Computed values

HfS2 (#137)
functional: GGA-PBE
volume: 20 Å³/atom